{"formula": "Gd3GaCl3", "sg": "Pm-3m, No. 221", "xc": "r²SCAN+rVV10", "net moment [μB/atom]": 0.00}
{"formula": "Rb4CeSc3Te8", "sg": "R-3m, No. 166", "xc": "r²SCAN+rVV10", "nearest neighbours (Sc–Te) [Å]": 2.98, "nearest neighbours (Ce–Te) [Å]": 3.15, "nearest neighbours (Rb–Te) [Å]": 3.50}
{"formula": "Pd2CuIn", "sg": "P4/mmm", "xc": "r2SCAN meta-GGA", "nearest neighbours (Pd–Cu) [Å]": 2.75, "nearest neighbours (Pd–In) [Å]": 2.75}
{"formula": "K4SeS", "sg": "R-3m", "xc": "r²SCAN+rVV10 shifted to the HSE06 gap", "refractive index at long wavelengths": 1.78, "electronic permittivity": 3.18, "refractive index at 589 nm": 1.86, "birefringence at long wavelengths": 0.001, "birefringence at 589 nm": 0.001, "Abbe number": 13}
{"formula": "Rb2MgMnBr6", "sg": "R-3m, No. 166", "xc": "r²SCAN+U+rVV10", "electron density of states mass [m_e]": 0.54, "effective density of conduction states at 300 K [per cm³]": 1e+19, "distance to the next conduction band of its spin [eV]": 0.17, "hole mass [m_e]": 2.1, "hole density of states mass [m_e]": 3.7, "effective density of valence states at 300 K [per cm³]": 1.8e+20}
{"formula": "Sc4Pd3", "sg": "R-3m", "xc": "r2SCAN meta-GGA", "wavelength (dip in reflectance) [nm]": 460, "reflectance (dip in reflectance) [%]": 25}
{"formula": "NH4Y(SO4)2·H2O", "sg": "P21/c", "xc": "r2SCAN meta-GGA", "distance to the next valence band [eV]": 0.00}
{"formula": "CaPdF6", "sg": "R-3", "xc": "r2SCAN meta-GGA", "mean electron mass [m_e]": 7.20}
{"formula": "Cs5As2Br12", "sg": "R-3m, No. 166", "xc": "r²SCAN+rVV10", "states at the Fermi level per eV per atom of its element (As 4s)": 0.81, "states at the Fermi level per eV per atom of its element (As 4p)": 0.019, "states at the Fermi level per eV per atom of its element (Br 4p)": 0.63}
{"formula": "Heusler Ni2ZrSn", "xc": "r2SCAN meta-GGA", "plasma frequency [eV]": 4.00, "rms Fermi velocity [×10⁵ m/s]": 4.38, "resistivity times mean free path [×10⁻¹⁶ Ω m²]": 13.8}
{"formula": "C12H8Br2CuN2O5", "sg": "P-1, No. 2", "xc": "r²SCAN+rVV10 shifted to the HSE06 gap", "refractive index at long wavelengths": 1.76, "electronic permittivity": 3.10, "refractive index at 589 nm": 1.79, "birefringence at long wavelengths": 0.300, "birefringence at 589 nm": 0.323, "Abbe number": 32}
{"formula": "CaLa2HfO6", "sg": "R3, No. 146", "xc": "r2SCAN meta-GGA", "distance to the next valence band [eV]": 0.05}